MnFeO₂(OH) (#36); r²SCAN+U+rVV10; E_f -1.63 eV atom⁻¹
MnFeHfN₃ (#36); r2SCAN; calculated minimum direct band gap 0.98 eV